Simulation summary

ZrZnMgO4(110) (Imma, orthorhombic), terminated by half a layer of Zn, with MgZrO4 beneath by r2SCAN meta-GGA -> surface energy per unit area 1.2 J/m2
SnFe3Ge(10-11) (R-3m, rhombohedral), FeGe-terminated, with Sn beneath by r2SCAN meta-GGA -> surface energy per unit area 1.2 J/m2